Computed values

With r2SCAN's bands with HSE06's correction to the gap (with spin-orbit coupling), we obtain for ordered Hf0.5Ti0.5O2 (space group P-1, No. 2) (temperature: 300, carriers: electrons, doping: 19) a calculated band gap including spin-orbit coupling of 4.91 eV. In experiments on Hf0.5Ti0.5O2 (orthorhombic, Pbcn), the optical gap is 3.42 eV (film, annealed, indirect allowed transition, XPS Hf:Ti 0.38:0.62, optical absorption).

Calculations on CaMg15In8P8N32 (space group P1, No. 1) with r2SCANh yield a calculated band gap including spin-orbit coupling of 3.03 eV, a calculated density of 4.38 g/cm3 and a signed distance to the hull of all other phases (positive above) of 24 meV atom⁻¹.

With r2SCANh, we obtain for BiIn24Al7N32 (space group P1) a calculated band gap including spin-orbit coupling of 1.04 eV, a calculated density of 6.53 g/cm3 and a signed distance to the hull of all other phases (positive above) of 91 meV atom⁻¹.

Calculations on TiSn7O16 (space group Immm, No. 71) with HSE06 hybrid DFT yield a calculated band gap including spin-orbit coupling of 3.39 eV.

With HSEsol, we obtain for Hg7Zn24SiSe32 (space group Cm, No. 8) a calculated band gap including spin-orbit coupling of 0.79 eV, a calculated density of 6.05 g/cm3 and a signed distance to the hull of all other phases (positive above) of 45 meV atom⁻¹.

With r2SCANh, we obtain for Ba16MoTe7O40 (space group P-1, No. 2) a calculated band gap including spin-orbit coupling of 3.76 eV, a calculated density of 6.31 g/cm3 and a signed distance to the hull of all other phases (positive above) of 60 meV atom⁻¹.

With HSE06 hybrid DFT, we obtain for Ba15Cu32SnO32 (space group I-4m2, No. 119) a calculated band gap including spin-orbit coupling of 2.65 eV, a calculated density of 5.92 g/cm3 and a signed distance to the hull of all other phases (positive above) of 38 meV atom⁻¹.

With r2SCAN+U, we obtain for Ni8TiSn7(BO3)16 (space group R-3) a calculated band gap including spin-orbit coupling of 3.18 eV.

With HSE06 (with r2SCAN's spin-orbit coupling added), we obtain for PbS3 (space group P2_1/m, No. 11) (gap: HSE06, wavelength: 589, thickness: 500) a calculated band gap including spin-orbit coupling of 0.60 eV and a calculated offset of the smallest direct gap above the band gap in the presence of spin-orbit interaction of 0.11 eV.

Calculations on Zn7Sn(O2)8 (space group R-3, No. 148) with r2SCANh yield a calculated band gap including spin-orbit coupling of 2.79 eV, a calculated density of 5.65 g/cm3 and a signed distance to the hull of all other phases (positive above) of 432 meV atom⁻¹.

Calculations on ErY7Ta24N48 (space group Cm, No. 8) with r2SCANh (remark: 4f levels left out) yield a calculated band gap including spin-orbit coupling of 1.37 eV.

Calculations on Ba3P2 (space group I-42d) with HSE06 hybrid DFT yield a calculated band gap including spin-orbit coupling of 0.65 eV.

With r2SCANh, we obtain for Bi16Sc15AsO48 (space group R3) a calculated band gap including spin-orbit coupling of 2.77 eV, a calculated density of 7.27 g/cm3 and a signed distance to the hull of all other phases (positive above) of 57 meV atom⁻¹.

Calculations on Ba8GeW16O51(TeO3)7 (space group Cm, No. 8) with HSE06 hybrid DFT yield a calculated band gap including spin-orbit coupling of 3.95 eV.

Calculations on Mg16In7SbP8N32 (space group Cm, No. 8) with r2SCANh yield a calculated band gap including spin-orbit coupling of 1.87 eV, a calculated density of 4.39 g/cm3 and a signed distance to the hull of all other phases (positive above) of 52 meV atom⁻¹.

Calculations on PbMg17Zn18Se18S18 (space group P3m1, No. 156) with HSEsol yield a calculated band gap including spin-orbit coupling of 2.23 eV, a calculated density of 3.86 g/cm3 and a signed distance to the hull of all other phases (positive above) of 55 meV atom⁻¹.

Calculations on ordered Ga1.875Al0.125MoO6 (space group Fmm2, No. 42) with r2SCANh yield a calculated band gap including spin-orbit coupling of 1.86 eV, a calculated density of 5.92 g/cm3 and a signed distance to the hull of all other phases (positive above) of 81 meV atom⁻¹.

Calculations on Lu31YO32(O2)16 (space group Cm, No. 8) with HSE06 hybrid DFT yield a calculated band gap including spin-orbit coupling of 5.89 eV.

With HSEsol, we obtain for Bi8Al16Se31S (space group P1) a calculated band gap including spin-orbit coupling of 2.12 eV, a calculated density of 5.11 g/cm3 and a signed distance to the hull of all other phases (positive above) of 2 meV atom⁻¹.

Calculations on Mo7TeF48 (space group Im-3m, No. 229) with HSE06+D3 yield a calculated band gap including spin-orbit coupling of 6.22 eV, a calculated density of 2.76 g/cm3 and a signed distance to the hull of all other phases (positive above) of 24 meV atom⁻¹.

Calculations on Gd7BiNb8O32 (space group C2) with HSE06 hybrid DFT yield a calculated band gap including spin-orbit coupling of 4.48 eV.

With r2SCANh, we obtain for HoGa31O48 (space group P1, No. 1) (remark: 4f levels left out) a calculated band gap including spin-orbit coupling of 4.19 eV.

Calculations on Sc3InS6 (space group I4_1/amd, No. 141) with HSE06 hybrid DFT yield a calculated band gap including spin-orbit coupling of 1.81 eV.

With HSE06+D3, we obtain for Y11ScIn12S36 (space group Pm) a calculated band gap including spin-orbit coupling of 3.01 eV, a calculated density of 3.80 g/cm3 and a signed distance to the hull of all other phases (positive above) of 121 meV atom⁻¹.

With HSEsol, we obtain for ScIn31Te32S16 (space group Cm, No. 8) a calculated band gap including spin-orbit coupling of 1.69 eV, a calculated density of 5.27 g/cm3 and a signed distance to the hull of all other phases (positive above) of 61 meV atom⁻¹.

With HSEsol, we obtain for Mg4Cd8Zn3BeTe16 (space group I-4, No. 82) a calculated band gap including spin-orbit coupling of 1.86 eV, a calculated density of 5.32 g/cm3 and a signed distance to the hull of all other phases (positive above) of 12 meV atom⁻¹.

Calculations on Pb15Zr16GeO48 (space group Imm2, No. 44) with HSE06 hybrid DFT yield a calculated band gap including spin-orbit coupling of 3.39 eV, a calculated density of 7.72 g/cm3 and a signed distance to the hull of all other phases (positive above) of 71 meV atom⁻¹.

With HSE06 hybrid DFT, we obtain for Ca16BiAl23O52 (space group I-4) a calculated band gap including spin-orbit coupling of 3.84 eV.

With HSE06 hybrid DFT, we obtain for Bi2SiO5 (space group Cmc2_1, No. 36) a calculated band gap including spin-orbit coupling of 3.68 eV.

With HSE06 hybrid DFT, we obtain for ZrSi29N40 (space group Pm) a calculated band gap including spin-orbit coupling of 4.70 eV.

Calculations on Ba24Te15SeO72 (space group P3m1, No. 156) with HSE06 hybrid DFT yield a calculated band gap including spin-orbit coupling of 4.38 eV.

With r2SCANh, we obtain for Mg8Hg7GeSi16As32 (space group I-4, No. 82) a calculated band gap including spin-orbit coupling of 0.59 eV, a calculated density of 4.97 g/cm3 and a signed distance to the hull of all other phases (positive above) of 33 meV atom⁻¹.